Computed values

Crystal & System & Functional & Remark & Result \\
\hline
the gas-phase reaction Ge(OMe)4 + HF → GeF(OMe)3 + MeOH & - & transition-state theory on CCSD(T)//PBE0-D3(BJ) & not checked against measurements; the barrier from the reactants' complex may be much higher & lg(k′/s⁻¹) at 200 °C and 100 Pa coreactant partial pressure, pseudo-first-order -1.2; lg(k′/s⁻¹) at 300 °C and 100 Pa coreactant partial pressure, pseudo-first-order -0.6; lg(k′/s⁻¹) at 400 °C and 100 Pa coreactant partial pressure, pseudo-first-order -0.1 \\
gas-phase reaction WBr6 + H2O → WBr5(OH) + HBr & - & transition-state theory on CCSD(T)//PBE0-D3(BJ) & not checked against measurements; the barrier from the reactants' complex may be much higher & lg(k′/s⁻¹) at 200 °C and 100 Pa coreactant partial pressure, pseudo-first-order -5.9; lg(k′/s⁻¹) at 300 °C and 100 Pa coreactant partial pressure, pseudo-first-order -4.3; lg(k′/s⁻¹) at 400 °C and 100 Pa coreactant partial pressure, pseudo-first-order -3.2 \\
gas-phase reaction AsF3 + H2O → AsF2(OH) + HF & - & transition-state theory on ωB97M-V//PBE0-D3(BJ) & not checked against measurements; the barrier from the reactants' complex may be much higher & lg(k′/s⁻¹) at 200 °C and 100 Pa coreactant partial pressure, pseudo-first-order -5.4; lg(k′/s⁻¹) at 300 °C and 100 Pa coreactant partial pressure, pseudo-first-order -4.0; lg(k′/s⁻¹) at 400 °C and 100 Pa coreactant partial pressure, pseudo-first-order -3.0 \\
the gas-phase reaction Ru(EtCp)(dmpd) + H2 → Ru(dmpd)H + EtCpH & dmpd: 2,4-dimethylpentadienyl & transition-state theory on r²SCAN-D4//PBE0-D3(BJ) & not checked against measurements; the saddle lies below the separated products; oxidative addition wasn't searched & lg(k′/s⁻¹) at 200 °C and 100 Pa coreactant partial pressure, pseudo-first-order -20.4; lg(k′/s⁻¹) at 300 °C and 100 Pa coreactant partial pressure, pseudo-first-order -15.0; lg(k′/s⁻¹) at 400 °C and 100 Pa coreactant partial pressure, pseudo-first-order -11.2 \\
the gas-phase reaction Se(OiPr)2 + NH3 → Se(NH2)(OiPr) + iPrOH & - & transition-state theory on ωB97M(2)//ωB97M-V & not checked against measurements; the barrier from the reactants' complex may be much higher & lg(k′/s⁻¹) at 200 °C and 100 Pa coreactant partial pressure, pseudo-first-order -14.0; lg(k′/s⁻¹) at 300 °C and 100 Pa coreactant partial pressure, pseudo-first-order -11.1; lg(k′/s⁻¹) at 400 °C and 100 Pa coreactant partial pressure, pseudo-first-order -9.1 \\
gas-phase reaction ScCp3 + H2O → ScCp2(OH) + CpH & - & transition-state theory on CCSD(T)//PBE0-D3(BJ) & not checked against measurements; the reactants first form a complex; the barrier from the reactants' complex may be much higher & lg(k′/s⁻¹) at 200 °C and 100 Pa coreactant partial pressure, pseudo-first-order 4.2; lg(k′/s⁻¹) at 300 °C and 100 Pa coreactant partial pressure, pseudo-first-order 4.0; lg(k′/s⁻¹) at 400 °C and 100 Pa coreactant partial pressure, pseudo-first-order 3.8 \\
gas-phase reaction ZrCp(NMe2)3 + HF → ZrCpF(NMe2)2 + HNMe2 & - & transition-state theory on r²SCAN-D4//PBE0-D3(BJ) & not checked against measurements; the reactants first form a complex; the barrier from the reactants' complex may be much higher & lg(k′/s⁻¹) at 400 °C and 100 Pa coreactant partial pressure, pseudo-first-order 6.5 \\
gas-phase reaction Sn(OMe)4 + NH3 → Sn(NH2)(OMe)3 + MeOH & - & transition-state theory on r²SCAN-D4//PBE0-D3(BJ) & not checked against measurements; the saddle lies below the separated products; the reactants first form a complex; the barrier from the reactants' complex may be much higher & lg(k′/s⁻¹) at 200 °C and 100 Pa coreactant partial pressure, pseudo-first-order 3.1; lg(k′/s⁻¹) at 300 °C and 100 Pa coreactant partial pressure, pseudo-first-order 3.0; lg(k′/s⁻¹) at 400 °C and 100 Pa coreactant partial pressure, pseudo-first-order 2.9 \\
gas-phase reaction ReO3Me + NH3 → ReO3(NH2) + CH4 & - & transition-state theory on PBE0-D3(BJ) & not checked against measurements; the barrier from the reactants' complex may be much higher & lg(k′/s⁻¹) at 200 °C and 100 Pa coreactant partial pressure, pseudo-first-order -14.6; lg(k′/s⁻¹) at 300 °C and 100 Pa coreactant partial pressure, pseudo-first-order -11.6; lg(k′/s⁻¹) at 400 °C and 100 Pa coreactant partial pressure, pseudo-first-order -9.4 \\
gas-phase reaction Ir(MeCp)(CO)2 + H2 → IrH(CO)2 + MeCpH & - & transition-state theory on r²SCAN-D4//PBE0-D3(BJ) & not checked against measurements; the saddle lies below the separated products; oxidative addition wasn't searched & lg(k′/s⁻¹) at 200 °C and 100 Pa coreactant partial pressure, pseudo-first-order -11.8; lg(k′/s⁻¹) at 300 °C and 100 Pa coreactant partial pressure, pseudo-first-order -8.9; lg(k′/s⁻¹) at 400 °C and 100 Pa coreactant partial pressure, pseudo-first-order -7.1 \\
gas-phase reaction RhCp(CO)2 + NH3 → Rh(NH2)(CO)2 + CpH & - & transition-state theory on PBE0-D3(BJ) & not checked against measurements; the saddle lies below the separated products; the barrier from the reactants' complex may be much higher & lg(k′/s⁻¹) at 200 °C and 100 Pa coreactant partial pressure, pseudo-first-order -11.5; lg(k′/s⁻¹) at 300 °C and 100 Pa coreactant partial pressure, pseudo-first-order -8.8; lg(k′/s⁻¹) at 400 °C and 100 Pa coreactant partial pressure, pseudo-first-order -7.1 \\
gas-phase reaction InMe3 + H2S → InMe2(SH) + CH4 & - & transition-state theory on CCSD(T)//PBE0-D3(BJ) & not checked against measurements; the barrier from the reactants' complex may be much higher & lg(k′/s⁻¹) at 200 °C and 100 Pa coreactant partial pressure, pseudo-first-order -2.5; lg(k′/s⁻¹) at 300 °C and 100 Pa coreactant partial pressure, pseudo-first-order -1.6; lg(k′/s⁻¹) at 400 °C and 100 Pa coreactant partial pressure, pseudo-first-order -0.9 \\
gas-phase reaction MoOF3 + SiH4 → Mo(O)HF2 + SiH3F & - & transition-state theory on PBE0-D3(BJ) & not checked against measurements & lg(k′/s⁻¹) at 200 °C and 100 Pa coreactant partial pressure, pseudo-first-order 0.2; lg(k′/s⁻¹) at 300 °C and 100 Pa coreactant partial pressure, pseudo-first-order 0.5; lg(k′/s⁻¹) at 400 °C and 100 Pa coreactant partial pressure, pseudo-first-order 0.8 \\
gas-phase reaction Bi(NMe2)3 + NH3 → Bi(NH2)(NMe2)2 + HNMe2 & - & transition-state theory on PBE0-D3(BJ) & not checked against measurements; the barrier from the reactants' complex may be much higher & lg(k′/s⁻¹) at 200 °C and 100 Pa coreactant partial pressure, pseudo-first-order -2.8; lg(k′/s⁻¹) at 300 °C and 100 Pa coreactant partial pressure, pseudo-first-order -1.8; lg(k′/s⁻¹) at 400 °C and 100 Pa coreactant partial pressure, pseudo-first-order -1.1 \\
gas-phase reaction MoCpMe(CO)3 + SiH4 → MoCpH(CO)3 + SiH3Me & - & transition-state theory on ωB97M(2)//PBE0-D3(BJ) & not checked against measurements; oxidative addition wasn't searched & lg(k′/s⁻¹) at 200 °C and 100 Pa coreactant partial pressure, pseudo-first-order -20.4; lg(k′/s⁻¹) at 300 °C and 100 Pa coreactant partial pressure, pseudo-first-order -16.4; lg(k′/s⁻¹) at 400 °C and 100 Pa coreactant partial pressure, pseudo-first-order -13.6 \\
gas-phase reaction Nb(NtBu)(NEt2)3 + H2O → Nb(NtBu)(NEt2)2(OH) + HNEt2 & - & transition-state theory on ωB97M(2)//PBE0-D3(BJ) & not checked against measurements; the reactants first form a complex; the barrier from the reactants' complex may be much higher & lg(k′/s⁻¹) at 200 °C and 100 Pa coreactant partial pressure, pseudo-first-order 1.7; lg(k′/s⁻¹) at 300 °C and 100 Pa coreactant partial pressure, pseudo-first-order 1.7; lg(k′/s⁻¹) at 400 °C and 100 Pa coreactant partial pressure, pseudo-first-order 1.7 \\
gas-phase reaction NiI2 + SiH4 → NiHI + SiH3I & - & transition-state theory on ωB97M-V//PBE0-D3(BJ) & not checked against measurements; the saddle lies below the separated products; oxidative addition wasn't searched & lg(k′/s⁻¹) at 200 °C and 100 Pa coreactant partial pressure, pseudo-first-order -3.5; lg(k′/s⁻¹) at 300 °C and 100 Pa coreactant partial pressure, pseudo-first-order -2.1; lg(k′/s⁻¹) at 400 °C and 100 Pa coreactant partial pressure, pseudo-first-order -1.1 \\
the gas-phase reaction ScEt3 + NH3 → ScEt2(NH2) + C2H6 & - & transition-state theory on CCSD(T)//PBE0-D3(BJ) & not checked against measurements; the reactants first form a complex; the barrier from the reactants' complex may be much higher; at the collision or kT/h limit & lg(k′/s⁻¹) at 200 °C and 100 Pa coreactant partial pressure, pseudo-first-order 7.0 \\
the gas-phase reaction P(OEt)3 + NH3 → P(NH2)(OEt)2 + EtOH & - & transition-state theory on r²SCAN-D4//PBE0-D3(BJ) & not checked against measurements; the barrier from the reactants' complex may be much higher & lg(k′/s⁻¹) at 200 °C and 100 Pa coreactant partial pressure, pseudo-first-order -19.9; lg(k′/s⁻¹) at 300 °C and 100 Pa coreactant partial pressure, pseudo-first-order -16.1; lg(k′/s⁻¹) at 400 °C and 100 Pa coreactant partial pressure, pseudo-first-order -13.3 \\
gas-phase reaction WCl5 + SiH4 → WHCl4 + SiH3Cl & - & transition-state theory on ωB97M-V//PBE0-D3(BJ) & not checked against measurements; spin-orbit coupling is treated only roughly & lg(k′/s⁻¹) at 200 °C and 100 Pa coreactant partial pressure, pseudo-first-order -3.8; lg(k′/s⁻¹) at 300 °C and 100 Pa coreactant partial pressure, pseudo-first-order -2.6; lg(k′/s⁻¹) at 400 °C and 100 Pa coreactant partial pressure, pseudo-first-order -1.8 \\
the gas-phase reaction NbI5 + H2O → NbI4(OH) + HI & - & transition-state theory on CCSD(T)//PBE0-D3(BJ) & not checked against measurements; the barrier from the reactants' complex may be much higher & lg(k′/s⁻¹) at 200 °C and 100 Pa coreactant partial pressure, pseudo-first-order -1.0; lg(k′/s⁻¹) at 300 °C and 100 Pa coreactant partial pressure, pseudo-first-order -0.3; lg(k′/s⁻¹) at 400 °C and 100 Pa coreactant partial pressure, pseudo-first-order 0.1 \\
gas-phase reaction SiH2(NHtBu)2 + NH3 → SiH(NH2)(NHtBu)2 + H2 & - & transition-state theory on CCSD(T)//PBE0-D3(BJ) & not checked against measurements; the barrier from the reactants' complex may be much higher & lg(k′/s⁻¹) at 200 °C and 100 Pa coreactant partial pressure, pseudo-first-order -14.2; lg(k′/s⁻¹) at 300 °C and 100 Pa coreactant partial pressure, pseudo-first-order -11.5; lg(k′/s⁻¹) at 400 °C and 100 Pa coreactant partial pressure, pseudo-first-order -9.5 \\
gas-phase reaction Ga(iPr-amd)3 + H2O → Ga(OH)(iPr-amd)2 + HiPr-amd & iPr-amd: N,N'-diisopropylacetamidinato & transition-state theory on ωB97M-V//PBE0-D3(BJ) & not checked against measurements; the barrier from the reactants' complex may be much higher & lg(k′/s⁻¹) at 200 °C and 100 Pa coreactant partial pressure, pseudo-first-order -1.9; lg(k′/s⁻¹) at 300 °C and 100 Pa coreactant partial pressure, pseudo-first-order -1.3; lg(k′/s⁻¹) at 400 °C and 100 Pa coreactant partial pressure, pseudo-first-order -0.8 \\
gas-phase reaction WF6 + H2O → WF5(OH) + HF & - & transition-state theory on r²SCAN-D4//PBE0-D3(BJ) & not checked against measurements; the barrier from the reactants' complex may be much higher & lg(k′/s⁻¹) at 200 °C and 100 Pa coreactant partial pressure, pseudo-first-order -4.1; lg(k′/s⁻¹) at 300 °C and 100 Pa coreactant partial pressure, pseudo-first-order -2.9; lg(k′/s⁻¹) at 400 °C and 100 Pa coreactant partial pressure, pseudo-first-order -2.0 \\